Simulation summary

| crystal | space group | case | functional | electronic DOS in a window of about ±0.2 eV centered on the Fermi energy [states/eV per atom] | spin polarisation of the electronic states near the Fermi level [%] | largest atomic spin magnetic moment [μB] |
|---|---|---|---|---|---|---|
| lead(II) chromate (PbCrO4) | #65 | (010) surface, film 10.1 angstroms in thickness | GGA-PBEsol | 0.478 | 80.34 | 1.706 |